{"formula": "α-cristobalite SiO2(101) surface with 4.9 single silanol groups per nm²", "case": "band of the antisymmetric Ir-C stretch of CH bonded to two C and Ir (mixed with the rock of CH2 bonded to two C; the lower in wavenumber of 2 such; one mode per cell) at the reacting site after the step O-H* + Ir(EtCp)(cod) → O-Ir(cod)* + EtCpH (cod = 1,5-cyclooctadiene), 1.6 nm² surface cell", "xc": "rev-vdW-DF2", "remark": "such values missed their lab check in r2SCAN+rVV10; the product may have lower forms", "harmonic frequency ω [cm⁻¹]": 421}